{"compound": "EuSnSeTe", "space_group": "I-4m2", "method": "GGA-PBEsol", "V/N [Å3/atom]": 29.7}
{"compound": "cubic V₆WSi", "space_group": "Pm-3", "method": "GGA-PBEsol", "V/N [Å3/atom]": 13.2}
{"compound": "tetragonal Cu₈Al", "space_group": "I4/mmm", "method": "GFN1-xTB (tight binding)", "V/N [Å3/atom]": 14.5}
{"compound": "monoclinic ordered Ge₀.₅Sn₀.₅O₂", "space_group": "C2", "system": "at 7.5 GPa", "method": "r²SCAN", "V/N [Å3/atom]": 13.2}
{"compound": "triclinic Rb₂Li₂ZrS₄", "space_group": "P1", "method": "GGA-PBEsol", "V/N [Å3/atom]": 26.0}
{"compound": "tetragonal La₂Pt₄InPb₃", "space_group": "P-4m2", "method": "PET-MAD-S 1.6 (machine-learned potential)", "V/N [Å3/atom]": 24.0}
{"compound": "orthorhombic SnSi₅", "space_group": "Fmm2", "method": "MACE-MPA-0 (machine-learned potential)", "V/N [Å3/atom]": 23.9}
{"compound": "Pd4B", "space_group": "R-3m", "method": "GGA-PBEsol", "V/N [Å3/atom]": 13.5}
{"compound": "triclinic C₂₀H₁₀N₄S₂", "space_group": "P-1", "method": "r2SCAN+D3(BJ)", "V/N [Å3/atom]": 11.0}
{"compound": "orthorhombic CsRb₃Pt₂Sb₄", "space_group": "Amm2", "method": "GGA-PBEsol", "V/N [Å3/atom]": 35.2}
{"compound": "rhombohedral Ta₂CoAl₃", "space_group": "R-3m", "method": "EAM (force field)", "remark": "doubtful: it relaxed to a cell whose proportions differ from the given one's by over 8%", "V/N [Å3/atom]": 16.0}
{"compound": "monoclinic In₂Ti₂O₇", "space_group": "C2/m", "system": "+1% biaxial strain in the (001) plane", "method": "HSE", "V/N [Å3/atom]": 13.8}